First-principles data

When HfNiCu₄ (F4̄3m) is calculated with r2SCAN meta-GGA, the interband part of Im ε(ω) at a photon energy of 3 eV is 18 and the interband part of Im ε(ω) at a photon energy of 5 eV is 7.0.